Calculated properties

Sr2CN2Br2 in C2/m; r2SCAN; enthalpy of formation: -1.63 eV per atom
Cu2NaO2 in Pnma; r2SCAN; enthalpy of formation: -1.01 eV per atom
NiAs-type BiNi in P63/mmc; r2SCAN; enthalpy of formation: 0.02 eV per atom [expt.: formation enthalpy = -1.85 kcal/mol (298 K)]
V2O11Se2 in C2/c; r²SCAN+rVV10; enthalpy of formation: -1.47 eV per atom
FeCuAgO4 in C2/m; r²SCAN+U; enthalpy of formation: -0.79 eV per atom
VIn3O6 in R-3; r²SCAN+U; enthalpy of formation: -2.05 eV per atom
La2CaTe4 in I-42d; r²SCAN+rVV10; enthalpy of formation: -1.88 eV per atom
ordered V3W1.5Mo0.5 in P21/m, no spin; r2SCAN; enthalpy of formation: -0.07 eV per atom
Be8Ru3Ti in P3m1; r2SCAN; enthalpy of formation: -0.46 eV per atom
V3Sc2O8 in C2/m; r2SCAN; enthalpy of formation: -3.14 eV per atom
VFeSbO6 in P42nm; r²SCAN+U; enthalpy of formation: -1.96 eV per atom
Al8Cu4Ho in I4/mmm; r2SCAN; enthalpy of formation: -0.34 eV per atom
Cd3Ni in P42/mnm; r2SCAN; enthalpy of formation: -0.03 eV per atom
ordered Cd0.5Zn0.5S in P-4m2; HSE06; enthalpy of formation: -0.86 eV per atom
LiGdBr in P-3m1; r²SCAN+rVV10; enthalpy of formation: -0.88 eV per atom
antifluorite K2O; r2SCAN; enthalpy of formation: -1.17 eV per atom [expt.: formation enthalpy = -86.4 kcal/mol (anti-fluorite, 298 K)]
CoMn2Si in I-4m2; r2SCAN; enthalpy of formation: -0.29 eV per atom
Pb13Ir4Sr3 in Pm-3n; r2SCAN; enthalpy of formation: -0.26 eV per atom
Re2C in P63/mmc; r2SCAN; enthalpy of formation: -0.09 eV per atom
CuBaTe2O7 in Ama2; r2SCAN; enthalpy of formation: -1.54 eV per atom
Cr2B3 in Cmcm; r2SCAN; enthalpy of formation: -0.37 eV per atom
CdY3N in Pm-3m; r2SCAN; enthalpy of formation: -1.00 eV per atom
CoHfGe2 in P4/nmm; r2SCAN; enthalpy of formation: -0.43 eV per atom
Co2Hf3Si3 in Cmcm; r2SCAN; enthalpy of formation: -0.82 eV per atom